First-principles data

A Ga atom (bonded to 4 O; 2.78 Å from the defect) at an O vacancy (charge +2; the missing O was bonded to 3 Ga; nearest metals Ga at 1.9 Å, Ga at 2.8 Å, Ga at 2.9 Å, Ga at 3.1 Å and Ga at 3.6 Å) in amorphous Ga-Zn oxide (Ga:Zn = 5:1) was studied in LAK on r2SCAN geometries (remark: such values missed their lab check; a learned potential made the glass; includes a lasting rearrangement of the glass), where its C_Q(⁷¹Ga) equals 26.3 MHz. Within r2SCAN, a Ga atom (bonded to 5 O at 1.82 to 2.11 Å) in amorphous indium gallium oxide with an atomic In:Ga ratio of 1:5 (pristine, quenched model 5) (remark: such values missed their lab check; a learned potential made the glass; the sign means little, as η is near 1) is found to have a C_Q(⁷¹Ga) of -19.7 MHz and a quadrupole asymmetry parameter η of 0.90. A Ga atom (bonded to 5 O and 1 H; to 4 O without the defect; 1.80 Å from the defect) at interstitial H (charge -1; as H on metal; nearest metals Ga at 1.7 Å, Ga at 1.8 Å, Ga at 2.6 Å, Ga at 2.9 Å and Ga at 3.2 Å) in amorphous form of Ga2O3 was studied in HSE06 on r2SCAN geometries (remark: such values missed their lab check; a learned potential made the glass; usually not the lowest form at this charge), where its C_Q(⁷¹Ga) equals -11.7 MHz. Within HSE06 on r2SCAN geometries, a Ga atom (with a share of the trapped electrons; neighbours O at 1.85, 1.85 and 2.19 Å; nearest metal Zn at 2.39 Å; 2.82 Å from the defect) at interstitial H (charge -1; as a hydroxyl; nearest metals Ga at 2.5 Å, Zn at 2.5 Å, Ga at 2.5 Å, Ga at 2.7 Å and Ga at 2.8 Å) in amorphous gallium zinc oxide with an atomic Ga:Zn ratio of 2:1 (remark: such values missed their lab check; a learned potential made the glass; metals trap two of the electrons) is found to have a C_Q(⁷¹Ga) of 44.7 MHz and a quadrupole asymmetry parameter η of 0.56.